{"formula": "monoclinic Ga2AsSb", "sg": "Cm", "case": "[100] axis strained uniaxially by +3%", "xc": "PET-OMat-S (machine-learned potential)", "E_strain [meV per atom]": 6.865, "stress along the uniaxial loading direction (positive for tension) [GPa]": 2.703}